| crystal | system | functional | remark | d_Si–H of the adsorbed species [angstrom] |
|---|---|---|---|---|
| SiH4 on Rh(211) with 1.7 hfac nm⁻² preadsorbed | 1.78 nm² cell, hfac: hexafluoroacetylacetonate | rev-vdW-DF2 | an adsorbed state may be short-lived; only a state on top of the layer, and a chemisorbed one may have been missed; it may split as it lands; the layer has a lower arrangement that the search missed | 1.49 |
| SiH4 adsorbed on Ir(111) precovered with 7.8 Cl per nm² | 1.03 nm² cell | rev-vdW-DF2 | a pose with a barely broken bond is lower; an adsorbed state may be short-lived; only a state on top of the layer, and a chemisorbed one may have been missed; it may split as it lands; the search may have missed a lower arrangement of the layer | 1.49 |